| crystal | symmetry | method | remark | formation energy [eV atom⁻¹] |
|---|---|---|---|---|
| Ta4Nb2C5 | C2/m | HSE | doubtful: it includes the strain energy of another functional's geometry | -0.78 |
| Al3 Hf2 Rh1 | R-3m | r²SCAN | - | -0.75 |
| Nb3 Rh7 | C2/m | r²SCAN | - | -0.54 |
| Al3 Au2 Hf1 Pt1 Zr2 | Amm2 | r²SCAN | - | -0.89 |
| Cu2 Ir1 Ni1 Ru2 | C2/m | DFT-LDA | doubtful: it includes the strain energy of another functional's geometry | 0.15 |
| B4 Co1 Fe11 | Pm | GGA-PBEsol | - | -0.25 |
| TaW3Se6Te2 | Pmm2 | r2SCAN+D3(BJ) | - | -0.54 |
| Co8 Fe5 Ni2 Ru1 | Fmm2 | GGA-PBEsol | - | 0.06 |
| Cu4 Hf3 In4 Pd4 Zr1 | P-43m | r²SCAN | - | -0.50 |
| I4 Mg1 V1 | P2/m | MS1 | doubtful: it includes the strain energy of another functional's geometry | -1.06 |
| Ba2 H1 P1 Pd1 | P21/m | HSE | - | -0.93 |
| Cr1 Cu8 | I4/mmm | GGA-PBEsol | - | 0.12 |
| Mo2 Ru1 V3 | P4/mmm | MS0 | doubtful: it includes the strain energy of another functional's geometry | -0.28 |
| As1 Hf1 Mo1 | P-62m | r²SCAN | - | -0.75 |
| La4 Pd1 Rh3 | Cm | MACE-MPA-0 (machine-learned potential) | - | -0.79 |
| Ag3AuIn4Sn4 | P-43m | GGA-PBEsol | - | -0.08 |